| Crystal | Symmetry | Case | Method | Result |
|---|---|---|---|---|
| Ag3I2Cl | Cmcm | ion: Ag, by: vacancy, directions: 1 | r2SCAN+rVV10 (on a learned potential's structures, which DFT didn't relax again where its forces were small, with any size correction from that potential's own relaxations) | activation energy for silver vacancy hopping 0.05 eV |
| Tl3OBr | P63/mmc | - | HSE06+D3 | formation energy per atom -0.64 eV/atom |